DFT results

Task: estimate the PBE result for CdZn2O3 (Cmc21) (+2% biaxial strain in the (001) plane, other dimensions held).
Answer: half-trace of the in-plane stress tensor (compression negative) 4.736 GPa

Q: What does PBEsol give for monoclinic ordered Ge$_{0.5}$Si$_{2.5}$N$_4$ (Pm, monoclinic) ((001) in-plane biaxial strain of +2%)?
A: The half-trace of the in-plane stress tensor (compression negative) is 8.353 GPa.

Q: What does PBEsol give for L10 TiGa ((001) in-plane biaxial strain of -1.2%) (remark: doubtful)?
A: The half-trace of the in-plane stress tensor (compression negative) is -2.493 GPa.

Q: What does LDA give for orthorhombic Sb$_2$WO$_6$ (Aea2, orthorhombic) ((001) in-plane biaxial strain of -3%)?
A: The half-trace of the in-plane stress tensor (compression negative) is -7.212 GPa.

Q: What does PBEsol give for diaboleite (H$_4$Pb$_2$CuO$_4$Cl$_2$) ((001) in-plane biaxial strain of -2%)?
A: The half-trace of the in-plane stress tensor (compression negative) is -2.109 GPa.

Task: estimate the PBE result for tetragonal Ba$_2$ZrTiO$_6$ (P4mm, tetragonal) ((110) in-plane biaxial strain of +3%).
Answer: half-trace of the in-plane stress tensor (compression negative) 6.434 GPa

Task: estimate the PBEsol result for rhombohedral ordered In$_{0.75}$Al$_{0.25}$N (R3m, rhombohedral) (-3% biaxial strain parallel to (10-10), zero out-of-plane strain).
Answer: half-trace of the in-plane stress tensor (compression negative) -12.05 GPa

Q: What does PBE give for trigonal ordered Ge$_{0.9375}$Si$_{0.0625}$ (P3m1, trigonal) ((0001) in-plane biaxial strain of -2.4%)?
A: The half-trace of the in-plane stress tensor (compression negative) is -4.066 GPa.